{"formula": "BiSbTe3", "sg": "P2/m", "case": "Ag on Sb's site, an ordered alloy", "xc": "HSE", "remark": "a further charge may be stable; this method missed its lab check", "highest stable charge [e]": 0.00, "lowest stable charge [e]": -2}
{"formula": "h-BN", "sg": "P63/mmc", "case": "Si on B's site next to a vacancy of N, at the measured lattice, charge -1, spin 1/2, about C2 symmetry, nucleus: B with 3 N at 1.45 to 1.48 Å, 3.58 Å from the atom with the most spin", "xc": "r²SCAN on HSE06 geometries", "quadrupole coupling eQVzz/h of ¹¹B [MHz]": 3.59, "net spin on the atom (in its Voronoi cell) [electrons]": 0.016}
{"formula": "bare Mo(110)", "case": "band of the in-plane vibration of H bonded to three Mo (mixed with the up-and-down vibration of H bonded to three Mo; the higher in wavenumber of 2 such; one mode per cell) at the reacting site after the step N2H4 → NHNH2* + H* (N2H4 dissociates at a bond to H), 1.1 nm² cell", "xc": "GGA-PBEsol", "remark": "not checked against measurements; the product may have lower forms", "infrared intensity (per cell, field normal to the surface) [km/mol]": 0.2}
{"formula": "vacant Si site near the interface between a SiO₂ overlayer and Si₀.₇₅Ge₀.₂₅(110) constrained to the in-plane lattice of Si", "case": "8.5 Å deep in Si₀.₇₅Ge₀.₂₅ from interface 2, site coordinated by 1 Ge and 3 Si", "xc": "HISS", "remark": "one site in one model; one charge is only metastable; a nearby site is lower; a lower state of another sort isn't counted; the same calculation in HSE06 missed its lab check", "transition level above valence band of Si0.75Ge0.25 (-1/-2) [eV]": 1.20}
{"formula": "OH-terminated α-Al₂O₃(0001) with 15.3 bridging OH nm⁻²", "case": "band of the O-H stretch of hydrogen-bonded OH bonded to two Al (one mode per cell) at the reacting site before the step O-H* + O-SiMe2(NMe2)* → (O)2SiMe2* + HNMe2 (earlier: SiMe2(NMe2)2 binds at O-H and loses NMe2 as HNMe2), supercell cross-section 1.4 nm²", "xc": "r²SCAN+rVV10", "remark": "not checked against measurements", "infrared intensity (per cell, field normal to the surface) [km/mol]": 500}
{"formula": "hexafluorobutadiene adsorbed on Si0.5Ge0.5(100), with OH on each dimer's Si and H on its Ge, on alternate sides of the row", "case": "coverage 0.82 per nm², reacted: 1 of its C on 1 Ge, 1 of its C on 1 Si, inserted into a surface bond, and in the surface 1 Ge-Si bond opened", "xc": "RPBE-D3//r²SCAN+rVV10", "remark": "not checked against measurements; one random arrangement of the alloy; other products may be lower", "reactive adsorption energy from the gas (negative if exothermic) [eV]": -0.82}
{"formula": "amorphous In-Ga-Zn oxide (In:Ga:Zn = 3:1:1)", "case": "In atom (bonded to 6 O; 3.90 Å from the defect) at interstitial H (charge -1; as a hydroxyl; nearest metals Ga at 2.4 Å, Zn at 2.5 Å, In at 2.6 Å, In at 2.8 Å and In at 2.9 Å)", "xc": "LAK on r²SCAN geometries", "remark": "such values missed their lab check, which had only other elements; a learned potential made the glass; it may ionize in a larger cell; metals trap two of the electrons, and in HSE06 such forms are almost never as stable as charge +1; includes a lasting rearrangement of the glass", "quadrupole coupling C_Q of ¹¹⁵In [MHz]": 135}
{"formula": "Zn(C₂H₅)₂* → Zn(C₂H₅)* + C₂H₅* on Pt(111)", "xc": "optB88-vdW//rev-vdW-DF2", "remark": "the same calculation in rev-vdW-DF2 missed its lab check; it probably has a faster way to split; the saddle is mainly another motion than the bond's breaking", "activation barrier from the adsorbed reactant [eV]": 0.03, "energy of the transition state relative to the gas-phase reactant [eV]": -1.62}
{"formula": "gas-phase dissociative electron attachment e⁻ + GeCl2(OiPr) → GeCl2⁻ + OiPr", "xc": "CCSD(T)//ωB97X-D3(BJ)", "remark": "not checked against measurements", "thermochemical threshold energy at 0 K [eV]": 0.44}
{"formula": "amorphous HfO2 with 6.7 OH per nm²", "case": "band of the O-H stretch of hydrogen-bonded OH bonded to two Hf (one mode per cell) at the reacting site before the step O-H* + MoO2Cl2 → O-MoO2Cl* + HCl, 1.2 nm² cell", "xc": "rev-vdW-DF2", "remark": "one small patch, and a learned potential made the glass", "mean length of the stretching bonds [Å]": 0.993}
{"formula": "OH⁻-induced cleavage of the Si-C bond of SiF₃-C₂H₅ in water (cluster model of an as-deposited or plasma-treated low-k film)", "case": "associative attack at 1 molar etchant, with 3 more water molecules included explicitly", "xc": "LC-ωPBE-D3(BJ)/SMD//B3LYP-D4", "remark": "this method missed its lab check; the change with temperature is unreliable", "log10 of the Eyring rate per bond in s⁻¹ (80 °C, 1 mol/L of etchant)": -8.3}
{"formula": "bare Ta(110) facet", "case": "reaction F* + SiF3* → SiF4 (ligand's removal by a reducing agent's fragment; following SiF4 → SiF3* + F*; the grafted Si is bonded to three Ta of the surface), periodic surface cell, 1.23 nm²", "xc": "rev-vdW-DF2//r²SCAN+rVV10", "remark": "not checked against measurements; its electronic state is in doubt; other bonds change too", "reaction energy (to the separated products) [eV]": 1.81, "reaction energy (to the adsorbed products, before desorption) [eV]": 0.08, "desorption energy of the gaseous product [eV]": 1.73}
{"formula": "vitreous Si₄O₅N₂", "case": "one Cl2 molecule, at one cell's bottleneck, in a ring of 7 Si, 3 N and 4 O atoms, centred 2.13 Å from the nearest atom of the undisturbed glass, closest contact Cl to O 2.57 Å", "xc": "r²SCAN on r²SCAN+rVV10 geometries", "remark": "not checked against measurements; a learned potential made the glass; for the intact gas, which may also react with the glass", "barrier to permeation (highest point of the easiest path through the glass, relative to the free gas) [eV]": 4.82, "barrier to diffusion (highest point of the easiest path through the glass, relative to the lowest site) [eV]": 4.26}
{"formula": "ordered Ga₀.₅Al₀.₅Sb", "sg": "P-4m2", "case": "Mg dopant on a Ga site, atomically ordered alloy", "xc": "r²SCAN+rVV10 with HSE06 band edges", "remark": "this method missed its lab check", "highest stable charge [e]": 0.00, "lowest stable charge [e]": -1}
{"formula": "wurtzite Zn0.67Mg0.33O with Ti on 4.17% of the cation sites and compensating vacancies on 4.17% of the cation sites", "case": "stress-free, one quasi-random Zn28Mg16Ti2O48 cell", "xc": "DFT-LDA", "remark": "not checked against measurements", "longitudinal sound speed along c at open circuit [km/s]": 5.77}
{"formula": "reaction Cu(P(CH3)3)(Cp)* → Cu(Cp)* + P(CH3)3* on Al-terminated θ-CuAl2(001) precovered with 21.9 Cu per nm²", "case": "cell cross-section 1.83 nm^2", "xc": "harmonic transition-state theory on optB88-vdW//rev-vdW-DF2", "remark": "the same calculation in rev-vdW-DF2 missed its lab check on clean surfaces' barriers; the layer has a lower arrangement that the search missed; the layer is metastable; may be too fast, as any rise to the separated fragments isn't counted", "log10 of the reaction probability per collision from the gas (300 °C)": 0.0}
{"formula": "tungsten mononitride", "sg": "Pm-3m", "case": "interstitial O, most stable, O-for-N kick-out, O surrounded by 4 W, host N relaxed off lattice sites, reservoir O₂(g)", "xc": "r²SCAN+rVV10 on rescaled r²SCAN geometries", "remark": "not checked against measurements; the lowest interstitial has a host atom off its site, which may take a high barrier to reach; in the undisturbed crystal it would dissolve less, bind to vacancies much more strongly and perhaps move faster", "solution energy (without zero-point energy) [eV]": -2.27, "solution energy (with zero-point energy from r2SCAN) [eV]": -2.24}
{"formula": "interstitial B at the coincidence interface of Si-terminated NiSi2(111) with N-terminated TiN(111)", "case": "one solute atom per 0.88 nm², matched at 7:12 surface cells, rotated by 10.9°, TiN strained by -2.8% and -2.8%", "xc": "GGA-PBEsol", "remark": "the same calculation in r2SCAN missed its lab check; an idealized interface, with no sites tried inside the TiN; the conductor would break within itself first; the fracture surfaces are metastable", "Rice-Wang change in the work of separation per solute atom (negative if embrittling) (solute on the TiN fracture surface) [eV]": -2.57}
{"formula": "Na₁ on H-passivated diamond(111) (one H per top C atom)", "xc": "r²SCAN+rVV10", "distance to the nearest H atom (at its lowest site) [Å]": 3.36, "height above the clean surface's outermost atom (at its lowest site) [Å]": 3.03, "Bader charge (at its lowest site) [e]": 0.10, "magnitude of its Hirshfeld spin moment (at its lowest site) [μB]": 0.83}
{"formula": "homogeneous gas-phase protolytic reaction between Nb(CH₃)₃Cl₂ and HCOOH producing Nb(HCOO)(CH₃)₃Cl and HCl", "xc": "PW6B95-D3(BJ)//ωB97X-D3(BJ)", "remark": "the same calculation in ωB97M-V missed its lab check on activation energies; the saddle lies below the separated products", "activation enthalpy at 298 K (from separated reactants, singlet path) [kJ/mol]": 7.1}
{"formula": "reaction ZrCl4* + Al* → ZrCl3* + AlCl* on Al-terminated D023-ZrAl3(110)", "xc": "harmonic transition-state theory on rev-vdW-DF2", "remark": "this method missed its lab check on barriers; the saddle is only one stage's, and another may be higher; the barrier may be too low, as DFT didn't follow the whole path; DFT didn't follow the whole path", "log10 of the forward rate constant in s⁻¹ (200 °C, per site at unit coverages)": 1.3, "log10 of the forward rate constant in s⁻¹ (300 °C, per site at unit coverages)": 3.3, "log10 of the forward rate constant in s⁻¹ (400 °C, per site at unit coverages)": 4.7, "log10 of the backward rate constant in s⁻¹ (300 °C, per site at unit coverages)": 9.4}
{"formula": "bare Si(100) p(2x2) slab with tilted dimers", "case": "one impact of a neutral 25 eV Ar atom, incident at 55° from the normal, on a line that passes 0.80 Å from Si at the top and 1.31 Å from Si 1.4 Å below the top, slab at 0 K", "xc": "RPBE on r²SCAN geometries", "remark": "not checked against measurements; not converged with the k-mesh; one trajectory, not a mean", "lasting energy change (of the relaxed slab and whatever left it, at rest, over the untouched slab and the free projectile) [eV]": 3.33}
{"formula": "monoclinic (P21/c) HfO2 with La on 6.25% of the cation sites and compensating vacancies on 1.56% of the O sites", "case": "clamped to the polar phase's (001) plane at 0% biaxial strain, in its own lowest orientation, one quasi-random Hf30La2O63 cell", "xc": "r²SCAN", "remark": "not checked against measurements", "energy relative to the polar Pca21 film [meV per formula unit]": -25.3}
{"formula": "the aqueous equilibrium [SnCl2(H2O)] ⇌ [SnCl2(OH)]⁻ + H⁺", "xc": "DLPNO-CCSD(T)/CBS//B3LYP-D4 plus ωB97M-V/SMD solvation with no outer waters and a literature proton hydration energy", "remark": "the same calculation in ωB97M-V/SMD missed its lab check; the method's mean absolute error on like measurements is 4.4 log units", "pKa at 25 °C": 4.5}